{"formula": "amorphous InGaZnO4 cooled from the melt at 270 K/ps", "case": "O atom (bonded to 1 In, 1 Ga and 2 Zn at 1.87 to 2.39 Å), undefected host, quenched structure no. 2", "xc": "r2SCAN with semicore states", "remark": "such values missed their lab check; a learned potential made the glass", "electric quadrupole coupling constant C_Q of the O-17 nucleus [MHz]": 1.77}
{"formula": "amorphous InGaZnO_x (In/Ga/Zn molar ratio 10/1/1)", "case": "O atom (bonded to 4 In; 2.97 Å from the defect) at interstitial H (charge -1; as a hydroxyl; nearest metals Zn at 2.5 Å, In at 2.6 Å, In at 2.7 Å, In at 3.4 Å and In at 3.6 Å)", "xc": "r2SCAN meta-GGA", "remark": "such values missed their lab check; a learned potential made the glass; it may ionize in a larger cell; metals trap two of the electrons, and in HSE06 such forms are almost never as stable as charge +1; includes a lasting rearrangement of the glass", "electric quadrupole coupling constant C_Q of the O-17 nucleus [MHz]": -2.39, "electric field gradient asymmetry parameter": 0.30}
{"formula": "amorphous In-Ga-Zn oxide (In:Ga:Zn = 1:2:1)", "case": "O atom (bonded to 2 In and 1 Ga at 1.81 to 2.11 Å), defect-free, quenched sample 4", "xc": "r2SCAN meta-GGA", "remark": "such values missed their lab check; a learned potential made the glass", "electric quadrupole coupling constant C_Q of the O-17 nucleus [MHz]": 4.52, "electric field gradient asymmetry parameter": 0.72}
{"formula": "amorphous InGaZnO_x (In/Ga/Zn molar ratio 2/1/3)", "case": "O atom (bonded to 1 In and 3 Zn; 3.59 Å from the defect) at an O vacancy (charge +2; the missing O was bonded to 1 In, 1 Ga and 2 Zn; nearest metals Zn at 2.1 Å, Zn at 2.2 Å, In at 2.4 Å, Ga at 2.5 Å and In at 3.0 Å)", "xc": "LAK on r2SCAN geometries", "remark": "such values missed their lab check; a learned potential made the glass", "electric quadrupole coupling constant C_Q of the O-17 nucleus [MHz]": -1.40}